First-principles data

PBE0-D3(BJ)/SMD//B3LYP-D4 predicts that H$_3$PO$_4$-induced Hf–O bond scission in Hf(OH)$_3$-OSi(OH)$_3$ (a cluster representing hafnium silicate) in water (1 M etchant, 3 more waters treated explicitly, bond from the metal to the incoming group forms first) (remark: this method missed its lab check; the change with temperature is unreliable; the metal has fewer neighbors than in many solids, so may react far more easily than its film; the metal may hold too few waters; ωB97M-V's barriers on metals are below measured ones; forms with a further bridge, which can be much lower, were left out) has a decadic logarithm of the Eyring–Polanyi rate per bond in s⁻¹ at 80 °C with etchant at 1 mol dm⁻³ of 5.0 and a decadic logarithm of the Eyring–Polanyi rate per bond in s⁻¹ at 160 °C with etchant at 1 mol dm⁻³ of 6.3.
PBE0-D3(BJ)/SMD//B3LYP-D4 gives the aqueous cleavage of the Si-C bond of SiF3-CH2SiH3 (a cluster model of SiC or SiCO) by H3PO4 (3 further explicit waters, etchant at 1 mol/L, associative path) (remark: this method missed its lab check; the change with temperature is unreliable) a decadic logarithm of the Eyring–Polanyi rate per bond in s⁻¹ at 80 °C with etchant at 1 mol dm⁻³ of -10.9 and a decadic logarithm of the Eyring–Polanyi rate per bond in s⁻¹ at 160 °C with etchant at 1 mol dm⁻³ of -8.5.
PBE0-D3(BJ)/SMD//B3LYP-D4 gives the reaction in which HF$_2$⁻, accompanied by NH$_4$⁺, splits the Si–N bond of the silicon nitride model fragment Si(NH$_2$)F$_2$-N(SiH$_3$)$_2$ in an aqueous medium (microsolvated by 3 additional H2O, c(preassociated etchant) = 1 mol/L, associative path) (remark: this method missed its lab check; the change with temperature is unreliable; probably overstates the barrier, as another protonated group would leave first; ωB97M-V's Si-N barriers are far below those from measured etch rates) a log10 k (Eyring, per bond, k in s⁻¹, 80 °C, 1 M preassociated etchant) of 5.6.
LC-ωPBE-D3(BJ)/SMD//B3LYP-D4 gives cleavage of the Sn-O bond of a Sn(OH)$_3$-OIn(OH)$_2$(H$_2$O) model cluster (oxide of In, Ga, Zn or Sn, e.g. IGZO, ITO) by HCl in water (via initial addition of the incoming ligand to the metal, 1 M etchant as a preformed complex, 3 added explicit waters) (remark: this method missed its lab check; the change with temperature is unreliable; the metal has fewer neighbors than in many solids, so may react far more easily than its film; the metal may hold too few waters; ωB97M-V's barriers on metals are below measured ones; forms with a further bridge, which can be much lower, were left out) a log10 k (Eyring, per bond, k in s⁻¹, 80 °C, 1 M preassociated etchant) of 5.2.
PBE0-D3(BJ)/SMD//B3LYP-D4 predicts that aqueous Al-N scission with HF as the etching species (Al(OH)$_2$(H$_2$O)-NH$_2$ cluster for AlN) (1 M etchant, 3 more waters treated explicitly, bond from the metal to the incoming group forms first) (remark: this method missed its lab check; the change with temperature is unreliable; the metal has fewer neighbors than in many solids, so may react far more easily than its film; the metal may hold too few waters; ωB97M-V's barriers on metals are below measured ones) has a decadic logarithm of the Eyring–Polanyi rate per bond in s⁻¹ at 80 °C with etchant at 1 mol dm⁻³ of 8.0.
LC-ωPBE-D3(BJ)/SMD//B3LYP-D4 predicts that the aqueous cleavage of the Si-Si bond of SiH2-SiH2 in the ring SiH2(SiH2)4 (a cluster model of amorphous silicon) by HF (adduct-free direct pathway, 1 M etchant, 3 added explicit waters) (remark: this method missed its lab check; the change with temperature is unreliable) has a decadic logarithm of the Eyring–Polanyi rate per bond in s⁻¹ at 80 °C with etchant at 1 mol dm⁻³ of -6.0.
r²SCAN-D4/SMD//B3LYP-D4 predicts that the aqueous oxidation of the Ge-Si bond of GeH(OH)2-SiH3 (a cluster model of SiGe) by H2O2 with HF (3 further explicit waters, etchant at 1 mol/L, its parts already together, multistep oxidation) (remark: this method missed its lab check; the change with temperature is unreliable; B3LYP-D4 and ωB97M-V disagree, so the saddle may be misplaced; ωB97M-V's barriers for Ge and SiGe are far above those from measured etch rates) has a log10 k (Eyring, per bond, k in s⁻¹, 80 °C, 1 M preassociated etchant) of 4.7.
ωB97M-V/C-PCM//B3LYP-D4 gives Ge–Ge oxidation by H$_2$SO$_5$(aq) in the GeH$_2$(OH)-GeH$_3$ cluster model of Ge (multi-step oxidation pathway, 3 extra explicit waters, 1 mol L⁻¹ pre-associated etchant) (remark: this method missed its lab check; the change with temperature is unreliable; B3LYP-D4 and ωB97M-V disagree, so the saddle may be misplaced; probably too high, as this functional overestimates saddles with a long O-O bond; ωB97M-V's barriers for Ge and SiGe are far above those from measured etch rates) a log10 k (Eyring, per bond, k in s⁻¹, 80 °C, 1 M preassociated etchant) of -7.9 and a log10 k (Eyring, per bond, k in s⁻¹, 130 °C, 1 M preassociated etchant) of -6.3.
r²SCAN-D4/SMD//B3LYP-D4 gives the cleavage of the Si-N bond in SiF3-NHSi(OH)3 (a Si3N4 model cluster) by aqueous F⁻ (plus 3 explicit H2O, etchant conc. 1 M, proceeding associatively) (remark: this method missed its lab check; the change with temperature is unreliable; ωB97M-V's Si-N barriers are far below those from measured etch rates) a decadic logarithm of the Eyring–Polanyi rate per bond in s⁻¹ at 80 °C with etchant at 1 mol dm⁻³ of 7.3.
LC-ωPBE-D3(BJ)/SMD//B3LYP-D4 predicts that the aqueous cleavage of the Si-N bond of Si(OPO(OH)2)(OH)2-NHSiH3 (a cluster model of nitride in phosphoric acid) by HF with HCl (microsolvated by 3 additional H2O, c(preassociated etchant) = 1 mol/L, associative path) (remark: this method missed its lab check; the change with temperature is unreliable; ωB97M-V's Si-N barriers are far below those from measured etch rates) has a log10 k (Eyring, per bond, k in s⁻¹, 80 °C, 1 M preassociated etchant) of 9.2.
DLPNO-CCSD(T)/CBS//B3LYP-D4 plus ωB97M-V/SMD solvation predicts that OH⁻-mediated Si–O bond scission in the SiO$_2$ model cluster Si(OH)F$_2$-OSiH$_3$ in water (2 additional explicit water molecules, 1 M etchant, associative mechanism) (remark: this method missed its lab check; the change with temperature is unreliable) has a decadic logarithm of the Eyring–Polanyi rate per bond in s⁻¹ at 80 °C with etchant at 1 mol dm⁻³ of 3.9.
LC-ωPBE-D3(BJ)/SMD//B3LYP-D4 predicts that the aqueous cleavage of the Ge-Si bond of GeH2(SiH3)-SiH3 (a cluster model of SiGe) by OH⁻ (no further explicit waters, etchant at 1 mol/L, direct path with no adduct) (remark: this method missed its lab check; the change with temperature is unreliable; with so few waters the barrier may be far off; ωB97M-V's barriers for Ge and SiGe are far above those from measured etch rates) has a decadic logarithm of the Eyring–Polanyi rate per bond in s⁻¹ at 80 °C with etchant at 1 mol dm⁻³ of -0.7.
LC-ωPBE-D3(BJ)/SMD//B3LYP-D4 gives aqueous Cd-Se scission with HF as the etching species (Cd(OH)(H$_2$O)$_2$-SeH cluster for CdSe) (1 M etchant, 3 more waters treated explicitly, bond from the metal to the incoming group forms first) (remark: this method missed its lab check; the change with temperature is unreliable; the metal has fewer neighbors than in many solids, so may react far more easily than its film; the metal may hold too few waters; ωB97M-V's barriers on metals are below measured ones) a decadic logarithm of the Eyring–Polanyi rate per bond in s⁻¹ at 80 °C with etchant at 1 mol dm⁻³ of 3.2.
ωB97M-V/C-PCM//B3LYP-D4 predicts that Si-Si back-bond oxidation of corner SiH-Si on an H-saturated Si10 cluster mimicking a (111) silicon face, by ClO⁻ anions in water (extra explicit H2O: 3, etchant: 1 mol/L, reaction type: multistep oxidation) (remark: this method missed its lab check; the change with temperature is unreliable; only the oxidant's O transfer was searched, and its Cl transfer may be much faster) has a decadic logarithm of the Eyring–Polanyi rate per bond in s⁻¹ at 80 °C with etchant at 1 mol dm⁻³ of 2.7.
PBE0-D3(BJ)/SMD//B3LYP-D4 predicts that the aqueous cleavage of the Zr-O bond of Zr(OH)3-OZr(OH)3 (a cluster model of ZrO2) by H3PO4 (4 further explicit waters, etchant at 1 mol/L, a path on which the metal first binds the new group) (remark: this method missed its lab check; the change with temperature is unreliable; a lower path may exist; the metal has fewer neighbors than in many solids, so may react far more easily than its film; the metal may hold too few waters; ωB97M-V's barriers on metals are below measured ones; forms with a further bridge, which can be much lower, were left out) has a decadic logarithm of the Eyring–Polanyi rate per bond in s⁻¹ at 80 °C with etchant at 1 mol dm⁻³ of 4.2 and a decadic logarithm of the Eyring–Polanyi rate per bond in s⁻¹ at 160 °C with etchant at 1 mol dm⁻³ of 5.7.
r²SCAN-D4/SMD//B3LYP-D4 gives the Si–Si bond-breaking reaction of NH$_4$⁺/F⁻ with SiHF$_2$-SiH$_3$, a cluster model for silicon, in water (microsolvated by 3 additional H2O, c(preassociated etchant) = 1 mol/L, associative path) (remark: this method missed its lab check; the change with temperature is unreliable) a log10 k (Eyring, per bond, k in s⁻¹, 80 °C, 1 M preassociated etchant) of 2.4.